DFT results

AlAs in F-43m, cleavage on the (111) plane, cleaved along a stepped path, lateral cell parameters 8.03 Å, 8.03 Å and 60° by HSE06 on r2SCAN geometries (remark: not checked against measurements; may depend on the slab's thickness) -> relaxed work of separation W_sep for the lowest-energy structure found with r2SCAN (both surfaces combined) 1.969 J/m2
NTa in P-6m2, free-standing 1.3 nm thick (0001) film, 9 atomic layers, Ta-terminated on both sides, ordered H adlayer of 6.7 atoms/nm² on the top surface by RPBE on rescaled r2SCAN geometries (remark: not checked against measurements) -> hydrogen adsorption energy ΔE_ads per adatom (referenced to ½ H2, negative if favorable, without zero-point correction) -1.18 eV